DFT-r2SCAN predicts that Si on Ti's site in amorphous TiSi (mean over sites) (remark: a learned potential made the glass) has a Bader charge of Si of -0.48 e, a Bader volume of Si of 17.6 Å3, a local magnetic moment of Si of 0.0 Bohr magnetons and a d_NN of Si of 2.46 Å.
r2SCAN on r2SCAN+rVV10 geometries predicts that a C atom (bonded to 3 H and Si; one of 2 alike) of gaseous dimethylsilane (SiH2Me2) (molecule in vacuo) has a Bader charge on C in the ground state of -0.76 e and an atoms-in-molecules (AIM) charge on C with the core vacancy present and its charge counted of -1.40 e.
ωB97M-V/SMD//B3LYP-D4 with no outer waters gives the aqueous-phase complexation reaction Ti(OH)4(H2O)2 + C3H7NO2 ⇌ Ti(C3H6NO2)(OH)3(H2O) + 2 H2O (ligand, in any protonation state: β-alaninate) (remark: not checked against measurements, and ωB97M-V/SMD's mean absolute error on binding constants is 8.1 log units) a log_10 K (25 °C) of 5.3 and a standard Gibbs free energy of reaction at 25 °C of -30.1 kJ mol⁻¹.
scalar-relativistic PBE0 gives the Fe–Pd pair (neutral atoms, isolated) (zero of energy at infinitely separated atoms, lowest electronic state obtained) (remark: not checked against measurements) an energy relative to the separated atoms at R = 0.3 Å of 7708.7 eV, an energy relative to the separated atoms at R = 0.35 Å of 5178.4 eV, an energy relative to the separated atoms at R = 0.4 Å of 3598.2 eV, an energy relative to the separated atoms at R = 0.45 Å of 2575.5 eV, an energy relative to the separated atoms at R = 0.5 Å of 1895.2 eV and an energy relative to the separated atoms at R = 0.6 Å of 1016.4 eV.
PBE0-D3(BJ) on r2SCAN+rVV10 geometries predicts that one He atom in amorphous Al3O3N (at one cell's lowest site, centred 2.24 Å from the nearest atom of the undisturbed glass, closest contact He to O 2.32 Å) (remark: not checked against measurements; a learned potential made the glass) has a solution energy E_sol (gas-phase reference, negative = bound) of 0.32 eV.
DFT-r2SCAN gives Ti at the coincidence interface of Ir(111) with O-terminated α-quartz SiO2(0001) (substituting for Ir 0.7 Å from the interface plane, one solute atom per 0.83 nm², matched at 13:4 surface cells, rotated by 13.9°, SiO2 strained by -0.4% and -0.4%) (remark: not checked against measurements; an idealized interface, with no sites tried inside the SiO2; the partner has distorted) an E_seg relative to a substitutional site in bulk Ir (negative if bound) of -2.07 eV.
DLPNO-CCSD(T)/CBS//B3LYP-D4 plus ωB97M-V/SMD solvation gives the aqueous cleavage of the Si-O bond of SiF3-OSiH3 (a cluster model of SiO2) by HO2⁻ (keeping its O-O bond) (3 further explicit waters, etchant at 1 mol/L, associative path) (remark: this method missed its lab check) a ΔG‡ of TS4 measured from the separated reactants at 25 °C (step with 3 H transfers) of 9.1 kJ mol⁻¹, a G(INT4, adduct) − G(separated reactants) at 25 °C of -12.4 kJ mol⁻¹ and a Gibbs free energy change from the separated reactants to the product complex at 25 °C of -37.5 kJ mol⁻¹.
DFT-HSE06 predicts that Cu in an interstitial position neighboring C replacing Si in α-quartz silica (lowest-energy configuration for each charge state) (remark: not checked against measurements) has a relaxation volume ΔV_rel of the 0 charge state of 26.8 Å3.
HISS predicts that an O vacancy near the interface of monoclinic HfO2(001) on amorphous SiO2 (2.2 Å into the amorphous SiO2 from interface 1, total charge 0, reaction: Si-Si + H2 → Si-H + H-Si) (remark: one path at one site in one model; an end point may not be fully relaxed; may include a change elsewhere in the stack; the path dips below its end; not checked against measurements) has a final-state energy, E_FS, with the bare neutral site and H2 in the gas phase as the energy zero of -0.64 eV.
PBEsol on r2SCAN geometries predicts that interstitial Pd in amorphous Ta36Si14N50 (seeded in the largest open-volume sites and relaxed, site-averaged) (remark: not checked against measurements; a learned potential made the glass; the glass settled further at some sites) has a solution energy relative to bulk Pd of 0.22 eV.
rev-vdW-DF2 predicts that the decomposition of CH3CC* to CH2CC* and H* on the Sc/Si-terminated (010) surface of ScSi indexed with c < a < b has a C-H bond length in the transition state (breaking bond) of 1.80 Å, a magnitude of the imaginary vibrational wavenumber at the saddle point, slab kept rigid of 780 cm^-1, a total net Bader charge of the adsorbed species in the TS geometry of -2.43 e and an E_ZPE(TS) − E_ZPE(IS) of -0.15 eV.
PBE0-D3(BJ)//ωB97X-D3(BJ) gives the gas-phase ion-pair formation e⁻ + CF3OCH3 → CH3OCF2⁺ + F⁻ + e⁻ (parent molecule: methyl trifluoromethyl ether) (remark: not checked against measurements) a 0 K thermochemical limit for the reaction of 9.34 eV.
PBEsol on r2SCAN+rVV10 geometries gives a wurtzite AlN(0001) film sandwiched between Ta-terminated TaC(111) electrodes under short-circuit conditions (MFM stack with abrupt interfaces, single-domain FE of 8 cation layers, rock-salt-phase TaC strained to the FE lattice) (remark: not checked against measurements) an electric field in the film perpendicular to the interfaces (positive in the polarisation direction) of -4.5 MV/cm.
ωB97M-V//ωB97X-D3(BJ) gives gas-phase elimination of atomic fluorine from SiHFBr2⁺ yielding SiHBr2⁺ (remark: not checked against measurements) a ΔE_diss(0 K) of 3.50 eV.
optB88-vdW//rev-vdW-DF2 predicts that the surface reaction acac(ads) + O(ads) → CH3C(O)CC(CH3)O(ads) + OH(ads) on Mo(110) (acac: acetylacetonate) (remark: not checked against measurements) has a ΔE of reaction with adsorbates at infinite separation of 0.65 eV.
DLPNO-CCSD(T)/CBS//B3LYP-D4 plus ωB97M-V/SMD solvation with no outer waters predicts that the ligand exchange reaction [Ru(H2O)6]²⁺ + NH3 → [Ru(NH3)(H2O)5]²⁺ + H2O in water (remark: the same calculation in ωB97M-V/SMD missed its lab check; the method's mean absolute error on like measurements is 9.5 log units) has a base-10 logarithm of the binding constant K at 25 °C of 10.3.